First-principles data

When orthorhombic ZrTa₂WC₄ (No. 65) is calculated with r2SCAN, the calculated density is 12.59 g/cm3, the energy relative to the most stable decomposition products is 86 meV per atom, the E_coh is 8.08 eV atom⁻¹ and the density of states at the Fermi level is 0.30 per eV per atom.

We ran r2SCAN on RbBr2F (P63/mmc) and found that its calculated density is 3.09 g/cm3 and its energy relative to the most stable decomposition products is 25 meV per atom.

When orthorhombic CoRhGe (No. 62) is calculated with r2SCAN, the calculated density is 10.01 g/cm3, the energy relative to the most stable decomposition products is 130 meV per atom, the E_coh is 4.92 eV atom⁻¹ and the density of states at the Fermi level is 0.67 per eV per atom.

When orthorhombic LiGe₂N₃ (No. 36) is calculated with r2SCAN, the calculated density is 4.86 g/cm3, the energy relative to the most stable decomposition products is -133 meV per atom and the E_coh is 4.40 eV atom⁻¹.

We ran r2SCAN on orthorhombic Ni₄Bi₃Sb (No. 25) and found that its calculated density is 10.90 g/cm3, its energy relative to the most stable decomposition products is 24 meV per atom, its E_coh is 3.54 eV atom⁻¹ and its density of states at the Fermi level is 0.57 per eV per atom.

When triclinic Rb₆Na₂Nb₂O₉ (No. 2) is calculated with r2SCAN, the calculated density is 3.88 g/cm3 and the E_coh is 4.52 eV atom⁻¹.

When cubic Zn₄B₆O₁₂S (No. 217) is calculated with r2SCAN+rVV10, the calculated density is 4.15 g/cm3, the energy relative to the most stable decomposition products is -32 meV per atom and the E_coh is 5.86 eV atom⁻¹.

When TbNi2As2 (Pnma) is calculated with r2SCAN, the calculated density is 8.43 g/cm3, the energy relative to the most stable decomposition products is 23 meV per atom and the density of states at the Fermi level is 0.52 per eV per atom.

When Rh2TlSi (Pmmn) is calculated with r2SCAN, the calculated density is 10.72 g/cm3, the energy relative to the most stable decomposition products is 55 meV per atom, the E_coh is 4.91 eV atom⁻¹ and the density of states at the Fermi level is 0.32 per eV per atom.

We ran r2SCAN on rhombohedral TlMo₆S₈ (No. 148) and found that its calculated density is 5.86 g/cm3, its energy relative to the most stable decomposition products is 35 meV per atom, its E_coh is 4.74 eV atom⁻¹ and its density of states at the Fermi level is 0.67 per eV per atom.

When hexagonal Y₃PdAg₂In₃ (No. 187) is calculated with r2SCAN, the calculated density is 7.47 g/cm3, the energy relative to the most stable decomposition products is 57 meV per atom, the E_coh is 3.87 eV atom⁻¹ and the density of states at the Fermi level is 0.59 per eV per atom.

We ran r2SCAN+rVV10 on monoclinic La₂C₂Cl (No. 15) and found that its calculated density is 5.41 g/cm3, its energy relative to the most stable decomposition products is -52 meV per atom, its E_coh is 6.22 eV atom⁻¹ and its density of states at the Fermi level is 0.26 per eV per atom.